SiBr2Cl adsorbed on Si-terminated TaSi2(10-12) / rev-vdW-DF2 (remark: some starts fell apart, so it may be short-lived) / shortest Si–Ta bond length between adsorbate and surface: 2.58 Å / shortest Br–Ta bond length between adsorbate and surface: 2.97 Å / intramolecular Cl–Si bond length of the adsorbed species: 2.10 Å / longest Si-Br bond length in the adsorbate: 2.44 Å